Calculated properties

According to r2SCAN, Mg₂GaSbN₄ (space group No. 26) has a B0 of 140 GPa.
According to r2SCAN, a (100)-oriented surface of MgHg₂Te₃ (space group No. 36) (6.9 Å film) has a γ_surf of 0.13 J m-2.
At the r2SCAN level, Nb2MoRu (space group Fm-3m) shows a lattice parameter a of 6.374 Å.
According to PBEsol, monoclinic V₆C₅ (space group No. 12) has a calculated VBM–CBM gap of 0.00 eV. Measurements on V6C5 (phase not stated) find a band gap of 0 eV (metallic, no gap).
At the PBEsol level, Ba4Al3InSn4H4 (space group P3m1) shows a conduction-band effective mass of 0.27 m₀.
At the optB88-vdW level, Hf2S3Se (space group Pm) shows a direction-averaged hole mass mh (harmonic mean) of 0.339 m₀.
According to HSE06, a (100)-oriented surface of Ba₂O (space group No. 129) (5.1 Å film) has an average DOS within approximately ±0.2 eV of the Fermi level of 0.931 states/eV per atom.
At the PBEsol level, a (112̄0)-oriented surface of BaSrZn₂Sn₂ (space group No. 164) (9.2 Å film) shows a γ_surf of 0.79 J m-2.
At the HISS level, HfZr₆In (space group No. 123) shows an average DOS within approximately ±0.4 eV of the Fermi level of 0.877 states/eV per atom.
According to r2SCAN, a (110)-oriented surface of Ta₃Nb₅ (space group No. 123) (6.9 Å film) has an average nearest-neighbor distance ⟨dNN⟩ of 2.782 Å, a vertical distance between the film's topmost and bottommost nuclei of 4.641 Å and a separation of the closest pair of atoms of 2.733 Å.
At the PET-MAD-S 1.6 (machine-learned potential) level, a neutral Mg-on-Zr antisite in MgZr3N (space group Pm-3m) (35-atom cell, from the pure elements) shows an E_form of 1.12 eV.
According to rev-vdW-DF2, a (112̄0)-oriented surface of In₂Ga₂N₃As (space group No. 160) (3.5 Å film) has an E_vac − E_VBM of 5.59 eV.